First-principles data

At the DFT-PBEsol level, the Ru-Ir-Rh-Co compound Ru4IrRh3Co6 in Pm shows an electronic density of states near the Fermi level (within about 0.4 eV) of 1.232 states/eV per atom, a spin polarization near the Fermi level of -22.48 %, a highest spin magnetic moment among all atomic sites of 1.807 μ_B and an energy of mixing ΔE_mix (reference states: Ru2Rh2Co3 and Ru2Ir2Co3, both in space group R3m) of -2.294 meV per atom.
According to DFT (r2SCAN), the Cs-Ag-Au-Bi compound Cs8Ag3AuBi4 in C2/m has a mean atomic volume of 44.4 Å3/atom.